Relaxed structures from a DFT study of randomly placed Ru atoms on W sites in WC (P-6m2); 2.9 per 100 lattice sites, or 6% of the W sites

They can include metastable forms, forms that only their symmetry keeps from distorting, and reference structures, such as a clean host or a free molecule. Many lattices were held, and may come from another functional. Learned potentials proposed many of the starting structures, and made any amorphous part.

A periodic cell (102 C, 6 Ru and 96 W atoms), relaxed in PBEsol with the lattice free:
204
Lattice="8.6796 0.0007 -8.4611 5.7867 10.0279 5.6403 7.2334 -7.5218 8.4621" pbc="T T T"
W 8.676 0.002 -5.641
W 10.12 2.511 -5.641
C 11.565 -3.349 -4.207
C 7.228 -0.838 -4.225
C 10.121 -0.841 -4.222
C 8.687 1.668 -4.229
C 11.561 1.671 -4.234
C 10.131 4.174 -4.235
W 10.12 -2.517 -2.819
Ru 13.014 -2.506 -2.822
W 5.783 0.011 -2.82
W 8.678 0.009 -2.82
W 11.579 -0.001 -2.82
Ru 7.232 2.509 -2.821
W 10.12 2.502 -2.821
W 13.02 2.504 -2.82
W 11.579 5.014 -2.823
W 13.019 7.519 -2.824
C 8.683 -3.332 -1.419
C 11.577 -3.339 -1.415
C 14.475 -3.349 -1.407
C 4.338 -0.835 -1.411
C 7.229 -0.839 -1.416
C 10.12 -0.848 -1.42
C 13.02 -0.831 -1.417
C 5.777 1.673 -1.421
C 8.686 1.667 -1.423
C 11.567 1.669 -1.414
C 14.468 1.665 -1.412
C 7.234 4.188 -1.423
C 10.127 4.177 -1.417
C 13.025 4.18 -1.404
C 11.577 6.687 -1.418
C 14.46 6.683 -1.408
C 13.017 9.19 -1.421
W 15.91 -7.518 -0.001
Ru 11.574 -5.011 -0.001
W 14.463 -5.023 -0.003
W 7.229 -2.513 -0.003
W 10.139 -2.51 -0.004
W 13.012 -2.513 -0.007
W 15.919 -2.508 -0.001
W 2.895 0.01 0
W 5.788 0.001 -0.003
W 8.672 0.001 -0.003
W 11.57 -0.008 -0.003
W 14.469 -0.007 -0.001
W 4.336 2.503 -0.002
W 7.233 2.508 -0.003
W 10.124 2.512 -0.001
W 13.025 2.507 0.001
W 15.907 2.51 0.003
W 5.779 5.01 0
W 8.684 5.008 -0.001
W 11.579 5.019 0.002
W 14.467 5.015 0.005
W 10.125 7.522 -0.001
W 13.016 7.516 0.002
W 15.915 7.519 0.004
C 13.032 -5.846 1.405
C 15.898 -5.849 1.405
C 5.782 -3.339 1.421
C 8.68 -3.349 1.399
C 11.577 -3.333 1.397
C 14.464 -3.347 1.399
C 17.364 -3.336 1.4
C 13.022 -0.851 1.401
C 1.443 -0.835 1.406
C 4.332 -0.84 1.414
C 7.231 -0.837 1.408
C 10.123 -0.843 1.408
C 15.915 -0.84 1.414
C 2.898 1.667 1.398
C 5.785 1.677 1.402
C 8.675 1.672 1.403
C 11.581 1.668 1.41
C 14.468 1.67 1.417
C 17.356 1.67 1.418
C 4.339 4.178 1.412
C 7.227 4.174 1.404
C 10.13 4.183 1.414
C 13.016 4.174 1.419
C 15.928 4.178 1.432
C 8.676 6.69 1.411
C 11.575 6.686 1.414
C 14.47 6.698 1.42
C 10.131 9.195 1.411
W 13.017 -7.52 2.82
W 8.683 -5.008 2.822
W 11.577 -5.007 2.821
W 14.463 -5.005 2.819
W 4.338 -2.506 2.823
W 7.229 -2.503 2.823
W 10.123 -2.513 2.818
W 13.019 -2.517 2.821
W 15.915 -2.515 2.82
W 2.883 -0.005 2.821
W 5.788 -0.006 2.822
W 8.679 -0.001 2.82
W 11.573 -0.004 2.819
W 14.466 -0.003 2.821
W 17.367 -0.008 2.82
W 4.336 2.512 2.819
W 7.232 2.505 2.82
W 10.13 2.509 2.821
W 13.019 2.515 2.821
W 15.92 2.516 2.822
W 18.809 2.504 2.825
W 5.79 5.023 2.821
W 8.676 5.014 2.82
W 11.583 5.008 2.82
Ru 14.474 5.016 2.822
W 17.353 5.016 2.829
W 7.227 7.514 2.819
W 10.126 7.521 2.82
W 13.025 7.522 2.819
C 13.009 -5.852 4.234
C 10.129 -5.839 4.233
C 5.793 -3.346 4.24
C 8.677 -3.343 4.241
C 11.574 -3.347 4.229
C 14.468 -3.335 4.242
C 4.338 -0.831 4.242
C 7.232 -0.838 4.235
C 10.127 -0.837 4.23
C 13.018 -0.845 4.231
C 15.921 -0.839 4.229
C 18.801 -0.842 4.221
C 5.788 1.664 4.233
C 8.681 1.671 4.232
C 11.582 1.67 4.23
C 14.476 1.671 4.23
C 17.357 1.673 4.23
C 20.253 1.677 4.227
C 4.341 4.177 4.226
C 7.226 4.178 4.229
C 10.13 4.184 4.23
C 13.017 4.176 4.223
C 15.916 4.181 4.228
C 18.811 4.177 4.236
C 5.794 6.681 4.221
C 8.676 6.691 4.231
C 11.573 6.685 4.226
C 7.231 9.195 4.232
W 10.123 -7.517 5.644
W 5.79 -4.998 5.645
W 8.679 -5.01 5.648
W 11.576 -5.016 5.646
W 7.226 -2.517 5.643
W 10.131 -2.512 5.645
W 13.029 -2.511 5.641
W 15.905 -2.51 5.64
W 5.777 -0.005 5.643
W 8.681 0 5.643
W 11.574 -0.001 5.641
W 14.467 -0.005 5.641
W 17.363 0.005 5.639
W 7.233 2.509 5.641
W 10.127 2.507 5.641
W 13.029 2.509 5.639
W 15.907 2.519 5.64
W 18.808 2.51 5.638
W 5.782 5.015 5.639
W 8.68 5.017 5.639
W 11.576 5.019 5.639
W 14.475 5.01 5.634
W 7.229 7.526 5.638
W 10.124 7.521 5.64
C 15.916 -0.842 7.049
C 14.475 1.671 7.05
C 17.36 1.672 7.047
C 13.031 4.186 7.045
C 15.906 4.177 7.036
C 7.221 -5.853 7.061
C 10.137 -5.849 7.06
C 8.677 -3.329 7.06
C 11.574 -3.345 7.05
C 7.231 -0.843 7.05
C 10.133 -0.84 7.06
C 13.015 -0.84 7.055
C 8.682 1.669 7.054
C 11.576 1.667 7.06
C 7.23 4.182 7.059
C 10.127 4.179 7.052
C 8.682 6.687 7.056
Ru 8.679 -5.013 8.463
W 10.123 -2.508 8.465
W 8.684 0.002 8.465
W 11.576 0.001 8.465
W 14.464 0.005 8.463
W 10.124 2.502 8.465
W 13.025 2.505 8.464
W 15.919 2.512 8.461
W 8.682 5.019 8.464
W 11.569 5.017 8.465
C 10.125 -0.845 9.882
C 13.028 -0.841 9.883
C 11.574 1.678 9.885
C 14.468 1.672 9.876
C 10.117 4.181 9.891
C 13.023 4.178 9.883
W 10.129 -2.505 11.28
Ru 11.574 0 11.282
W 13.017 2.505 11.286

A periodic cell (102 C, 6 Ru and 96 W atoms), relaxed in PBEsol with the lattice free:
204
Lattice="-5.7896 10.0257 -2.8213 -5.7911 -0.0004 11.2864 10.1333 7.5202 5.6424" pbc="T T T"
C -4.34 9.2 -1.415
W -1.446 2.504 -0.003
W -2.9 5.012 -0.003
W -4.336 7.519 0
W -1.456 7.524 0
W -5.792 10.026 0
W -2.893 10.019 0
W -1.444 12.526 0.001
C -0.004 1.665 1.408
C -1.449 4.179 1.41
C 1.447 4.178 1.411
C -2.899 6.686 1.408
C -0.006 6.685 1.413
C -7.235 9.193 1.416
C -4.348 9.182 1.416
C -1.441 9.187 1.424
C 1.449 9.199 1.42
C -2.895 11.702 1.422
C 0.003 11.697 1.414
C 1.452 14.208 1.41
W -1.451 2.506 2.822
W 1.443 2.501 2.821
W -2.896 5.019 2.823
W 0 5.012 2.822
W 2.897 5.013 2.823
W -4.342 7.522 2.824
W -1.444 7.531 2.823
W 1.45 7.52 2.823
W 4.348 7.513 2.824
W -5.783 10.015 2.824
Ru -2.896 10.025 2.821
W -0.003 10.024 2.824
W 2.897 10.025 2.826
W -4.339 12.529 2.824
W -1.457 12.53 2.823
W 1.448 12.527 2.823
W 4.343 12.539 2.823
W 0.006 15.039 2.821
W 2.898 15.033 2.821
C -2.902 1.673 4.234
C -0.002 1.671 4.234
C -4.336 4.173 4.243
C -1.448 4.184 4.24
C 1.443 4.175 4.24
C 4.35 4.173 4.233
C -5.785 6.691 4.239
C -2.894 6.686 4.23
C 0 6.683 4.239
C 2.899 6.688 4.232
C 5.779 6.681 4.223
C -7.236 9.189 4.229
C -4.346 9.18 4.224
C -1.436 9.191 4.227
C 1.44 9.192 4.241
C 4.352 9.185 4.236
C 7.234 9.202 4.222
C -5.79 11.696 4.232
C -2.9 11.704 4.224
C 0.001 11.697 4.233
C 2.903 11.705 4.241
C 5.788 11.692 4.229
C -1.45 14.201 4.233
C 1.45 14.203 4.236
C 4.34 14.197 4.225
C 2.891 16.713 4.221
W -4.341 2.517 5.645
W -1.445 2.506 5.645
Ru -5.788 5.012 5.644
W -2.899 5.009 5.645
W 0 5.013 5.646
W 2.892 5.016 5.643
W -7.232 7.52 5.643
W -4.348 7.518 5.641
W -1.453 7.516 5.643
W 1.45 7.525 5.643
W 4.35 7.532 5.642
W 7.237 7.521 5.639
W -8.683 10.021 5.644
W -5.786 10.029 5.642
W -2.894 10.025 5.641
W 0.006 10.024 5.642
Ru 2.892 10.028 5.645
W 5.781 10.013 5.641
W -4.343 12.535 5.641
W -1.446 12.528 5.642
W 1.46 12.531 5.641
W 4.341 12.531 5.64
W 0 15.041 5.643
W 2.898 15.042 5.642
C -4.333 4.178 7.045
C -5.794 6.696 7.044
C 5.789 6.69 7.046
C -4.338 9.186 7.045
C -1.448 9.192 7.048
C 1.446 9.184 7.046
C 4.349 9.188 7.042
C 7.232 9.19 7.045
C -2.9 11.693 7.047
C 2.9 11.707 7.049
C -2.896 1.674 7.054
C -1.458 4.178 7.06
C 1.451 4.168 7.062
C -2.893 6.685 7.055
C 0.007 6.694 7.061
C 2.894 6.683 7.054
C -10.136 9.202 7.064
C -7.241 9.184 7.056
C -5.789 11.694 7.052
C 0.001 11.698 7.053
C 5.787 11.699 7.054
C -1.452 14.208 7.053
C 1.447 14.199 7.05
C 4.355 14.197 7.053
W -4.347 2.508 8.465
W -1.452 2.515 8.463
W -5.792 5.015 8.461
W -2.891 5.011 8.462
Ru 0 5.013 8.465
W 2.886 5.004 8.462
W -7.248 7.509 8.463
W -4.338 7.514 8.463
W -1.436 7.519 8.463
W 1.446 7.518 8.462
W 4.336 7.519 8.463
W 7.236 7.522 8.464
W -11.574 10.025 8.463
W -8.694 10.023 8.463
W -5.791 10.023 8.463
W -2.896 10.026 8.464
W 0.003 10.029 8.464
W 2.902 10.027 8.465
W 5.782 10.031 8.464
W -7.231 12.533 8.463
W -4.348 12.53 8.464
W -1.448 12.534 8.464
W 1.448 12.534 8.465
W 4.346 12.527 8.465
W -0.003 15.039 8.466
W 2.893 15.034 8.465
C -5.793 1.667 9.874
C -2.889 1.667 9.874
C -7.239 4.177 9.865
C -4.344 4.185 9.867
C -1.452 4.176 9.863
C 1.454 4.174 9.863
C -8.68 6.68 9.865
C -5.794 6.684 9.867
C -2.894 6.684 9.873
C 0.004 6.693 9.87
C 2.891 6.687 9.878
C 5.787 6.686 9.875
C -7.243 9.192 9.876
C -4.343 9.191 9.876
C -1.449 9.187 9.873
C 1.46 9.184 9.876
C 4.339 9.193 9.872
C -8.683 11.686 9.88
C -5.789 11.696 9.876
C -2.896 11.696 9.877
C 0.004 11.701 9.878
C 2.89 11.69 9.879
C -4.346 14.206 9.876
C -1.449 14.208 9.884
C 1.444 14.206 9.887
C -0.005 16.709 9.883
W -4.343 2.505 11.285
W -5.791 5.013 11.285
W -2.893 5.019 11.286
W 0.006 5.014 11.286
W 2.886 5.018 11.286
W -4.345 7.52 11.288
W -1.448 7.52 11.287
W 1.449 7.514 11.286
W 4.339 7.525 11.288
W 7.235 7.519 11.286
W -5.792 10.031 11.288
W -2.896 10.027 11.287
W -0.002 10.02 11.287
W 2.896 10.029 11.288
W -4.342 12.533 11.289
W -1.443 12.531 11.289
W 1.451 12.526 11.29
W -0.002 15.04 11.29
W -2.89 15.053 11.288
C -1.437 4.181 12.693
C -2.893 6.69 12.7
C -0.007 6.677 12.7
C 2.9 6.681 12.709
C -1.45 9.193 12.708
C 1.452 9.198 12.703
C 4.342 9.192 12.697
C -2.889 11.693 12.706
C 0.002 11.696 12.698
C 2.887 11.689 12.69
C -1.459 14.201 12.707
C 1.457 14.198 12.699
W -0.003 5.021 14.11
Ru 1.446 7.521 14.108
W 4.333 7.506 14.108
W 0.006 10.026 14.108
W 2.892 10.022 14.106
W 1.455 12.545 14.106
Ru -0.002 15.04 14.107
C 2.902 6.68 15.515

A periodic cell (102 C, 6 Ru and 96 W atoms), relaxed in PBEsol with the lattice free:
204
Lattice="-7.2345 7.5204 5.6415 -10.1278 -7.5198 -2.8211 1.4473 -7.5197 11.2825" pbc="T T T"
C -10.133 -5.851 -1.411
C -7.234 -5.843 -1.42
W -10.14 -7.514 -0.002
W -11.574 -5.016 0.003
W -8.684 -5.013 0
W -5.785 -5.021 0
W -7.224 -2.505 0.002
W -4.342 -2.492 0.003
C -8.688 -8.353 1.396
C -10.117 -5.857 1.419
C -7.235 -5.85 1.404
C -14.469 -3.349 1.42
C -11.578 -3.336 1.422
C -8.673 -3.342 1.416
C -5.775 -3.336 1.417
C -2.905 -3.346 1.419
C -10.126 -0.832 1.417
C -7.237 -0.837 1.419
C -4.343 -0.831 1.417
C -1.447 -0.833 1.415
W -8.685 -10.021 2.815
W -10.127 -7.511 2.816
W -7.237 -7.518 2.818
Ru -11.567 -5.008 2.816
W -8.685 -5.02 2.819
W -5.784 -5.014 2.819
W -2.895 -5.007 2.819
W -13.012 -2.502 2.821
W -10.133 -2.505 2.821
W -7.233 -2.496 2.818
W -4.327 -2.506 2.819
Ru -1.455 -2.511 2.816
Ru -14.469 0.002 2.82
W -11.581 -0.008 2.821
W -8.669 -0.005 2.82
Ru -5.785 0.003 2.821
W -2.888 -0.003 2.815
W -7.228 2.505 2.823
W -4.35 2.5 2.822
C -10.137 -10.859 4.223
C -11.581 -8.352 4.218
C -8.688 -8.355 4.227
C -5.789 -8.355 4.228
C -13.031 -5.853 4.225
C -10.121 -5.85 4.215
C -7.235 -5.844 4.226
C -4.334 -5.848 4.227
C -14.471 -3.343 4.221
C -11.577 -3.333 4.218
C -8.673 -3.339 4.222
C -5.78 -3.335 4.221
C -2.908 -3.344 4.218
C -15.93 -0.838 4.226
C -13.018 -0.844 4.218
C -10.124 -0.831 4.226
C -7.231 -0.834 4.226
C -4.332 -0.831 4.217
C -1.457 -0.823 4.216
C -11.574 1.67 4.227
C -8.682 1.673 4.225
C -5.784 1.677 4.235
C -2.905 1.657 4.226
C -10.123 4.182 4.246
C -7.243 4.177 4.24
W -8.682 -10.027 5.641
W -5.785 -10.027 5.642
W -10.133 -7.519 5.638
W -7.234 -7.52 5.638
W -4.337 -7.519 5.639
W -14.474 -5.013 5.637
W -11.573 -5.013 5.635
W -8.682 -5.007 5.638
W -5.786 -5.015 5.638
W -2.89 -5.012 5.636
W -15.92 -2.511 5.636
W -13.028 -2.51 5.635
W -10.123 -2.51 5.637
W -7.219 -2.504 5.639
W -4.347 -2.499 5.639
W -1.45 -2.506 5.635
W -14.47 0 5.636
W -11.577 0.005 5.637
W -8.674 0.009 5.639
W -5.787 0.004 5.64
W -2.904 0.014 5.639
W -10.124 2.509 5.644
W -7.245 2.498 5.643
W -4.33 2.489 5.641
W -5.797 5.025 5.643
W -7.236 7.505 5.645
W -8.68 5.021 5.65
C -8.682 -8.355 7.05
C -13.02 -5.847 7.037
C -10.132 -5.845 7.044
C -4.341 -5.849 7.049
C -14.472 -3.342 7.048
C -11.572 -3.346 7.042
C -2.896 -3.338 7.046
C -13.029 -0.832 7.043
C -8.682 -13.37 7.064
C -10.129 -10.868 7.053
C -7.236 -10.868 7.055
C -11.58 -8.352 7.051
C -5.785 -8.356 7.053
C -2.887 -8.351 7.059
C -1.447 -5.853 7.061
C -7.234 -5.848 7.051
C -8.672 -3.339 7.053
C -5.786 -3.34 7.055
C -10.123 -0.831 7.05
C -7.235 -0.835 7.054
C -4.335 -0.834 7.054
C -11.569 1.672 7.054
C -8.681 1.671 7.062
C -5.789 1.676 7.055
C -7.227 4.168 7.058
W -10.135 -12.533 8.464
W -7.225 -12.536 8.465
W -11.577 -10.029 8.462
W -8.681 -10.025 8.464
W -5.784 -10.028 8.465
W -13.024 -7.514 8.46
W -10.13 -7.519 8.463
W -7.233 -7.519 8.462
W -4.336 -7.514 8.464
W -1.445 -7.519 8.465
W -14.465 -5.019 8.457
W -11.573 -5.012 8.461
W -8.681 -5.012 8.462
W -5.787 -5.013 8.461
W -2.896 -5.02 8.464
W 0.001 -5.019 8.465
W -13.023 -2.507 8.459
W -10.124 -2.505 8.459
W -7.233 -2.495 8.46
W -4.338 -2.497 8.462
W -1.451 -2.506 8.462
W -11.576 0 8.459
W -8.673 -0.005 8.46
Ru -5.789 0.002 8.457
W -2.898 -0.004 8.459
W -7.226 2.513 8.46
C -10.126 -10.873 9.879
C -7.234 -10.867 9.873
C -4.329 -10.867 9.875
C -11.581 -8.355 9.878
C -8.682 -8.357 9.874
C -5.777 -8.35 9.884
C -2.902 -8.358 9.887
C -13.022 -5.853 9.878
C -4.34 -5.855 9.886
C -10.129 -5.848 9.871
C -7.232 -5.848 9.873
C -1.448 -5.843 9.881
C -14.47 -3.343 9.868
C -11.572 -3.341 9.871
C -8.673 -3.341 9.871
C -5.787 -3.343 9.868
C -2.903 -3.347 9.875
C -10.121 -0.829 9.869
C -7.238 -0.837 9.86
C -4.337 -0.836 9.861
C -8.682 1.671 9.861
C -5.793 1.678 9.858
C -7.234 4.172 9.857
W -11.583 -10.031 11.286
W -8.677 -10.032 11.287
W -13.023 -7.519 11.288
W -10.131 -7.515 11.287
W -7.231 -7.515 11.286
W -4.332 -7.525 11.289
Ru -1.445 -7.519 11.287
W -14.47 -5.018 11.285
W -11.571 -5.017 11.285
W -8.68 -5.012 11.283
W -5.789 -5.019 11.286
W -2.883 -5.022 11.286
W -10.124 -2.505 11.281
W -7.227 -2.504 11.282
W -4.348 -2.505 11.284
W -8.676 0.005 11.28
W -5.788 0.003 11.279
W -7.245 2.503 11.277
C -14.478 -8.355 12.707
C -11.572 -8.365 12.704
C -13.021 -5.842 12.705
C -10.127 -5.85 12.701
C -7.233 -5.848 12.703
C -4.341 -5.844 12.702
C -1.444 -5.841 12.699
C -2.896 -3.353 12.692
C -11.57 -3.347 12.698
C -8.679 -3.342 12.693
C -5.792 -3.346 12.701
C -7.233 -0.83 12.696
C -4.342 -0.831 12.696
C -5.789 1.669 12.684
W -11.581 -5.015 14.105
W -8.68 -5.013 14.105
W -10.12 -2.503 14.106
W -7.241 -2.503 14.108
W -4.339 -2.506 14.108
W -5.787 0.01 14.108
C -7.225 -0.838 15.536
